{"compound": "MgSc₂GeN₄", "space_group": "I-42m, tetragonal", "method": "r2SCAN", "ε(0)": 10.8}
{"compound": "brownmillerite Sr2In2O5", "space_group": "Ima2", "system": "-1% uniaxial strain along [001]", "method": "PBEsol", "remark": "doubtful", "ε(0)": 13.8}
{"compound": "ScNbO4", "space_group": "C2/c", "system": "on the lattice of LuNbO4", "method": "r2SCAN", "ε(0)": 36.1}
{"compound": "CuMgZnAlS4", "space_group": "I-4", "method": "r²SCAN+D3(BJ)-ATM", "ε(0)": 7.6}
{"compound": "scheelite-type ScVO₄", "space_group": "I4₁/a, tetragonal", "system": "+2% biaxial strain in the (110) plane", "method": "PBEsol", "ε(0)": 24.6}
{"compound": "zinc-blende MgSe", "space_group": "F-43m, cubic", "method": "r²SCAN+D3(BJ)", "ε(0)": 6.6}
{"compound": "RbAuSe", "space_group": "Cmcm, orthorhombic", "method": "r2SCAN", "ε(0)": 7.9}
{"compound": "InS", "space_group": "Pnnm, orthorhombic", "system": "+0.5% biaxial strain in the (001) plane", "method": "PBEsol", "ε(0)": 18.7}